First-principles data

Crystal, Symmetry, Method, Mean bond length at the Si site for 5-fold coordination [Å]
La2Ni4Si3Ge, "Amm2, no. 38", DFT (PBEsol), 2.362